{"formula": "zinc-blende AsGa", "sg": "F-43m, cubic", "case": "V_As–Ga_As center, charge +2, spin 1/2, about Cs symmetry, nucleus: As with 4 Ga at 2.43 to 2.46 Å, 4.02 Å from the atom with the most spin, mean of 2 alike", "xc": "r2SCAN on HSE06 geometries", "remark": "probably depends on the cell's size; the isotropic part lacks core polarization; in a test radical the isotropic part was over 25% off the all-electron value", "isotropic ⁷⁵As hyperfine coupling a [MHz]": 8.89, "axial ⁷⁵As hyperfine coupling b (A∥ = a + 2b) [MHz]": 9.53}